Calculated properties

r²SCAN+rVV10 predicts that Ga2Mg2N5P (Pca21) has a net magnetization of 0.0 μ_B/atom.